[DFT-r2SCAN] zinc monoxide [#186], B4 phase, fixed isotropic pressure 8 GPa, shear plane (0001), shear direction [1-100], all other stresses relaxed, hydrostatic state as the reference for stress and strain: bond distance r_Zn–O (bond with the largest elongation, shear strain 17.5%) = 1.965 Å, bond distance r_Zn–O (bond with the largest elongation, shear strain 21%) = 1.975 Å, bond distance r_Zn–O (bond with the largest elongation, shear strain 24.5%) = 1.986 Å, bond distance r_Zn–O (bond with the largest elongation, shear strain 28%) = 1.997 Å, bond distance r_Zn–O (bond with the largest elongation, shear strain 31.5%) = 2.012 Å, bond distance r_Zn–O (bond with the largest elongation, shear strain 33.2%) = 2.020 Å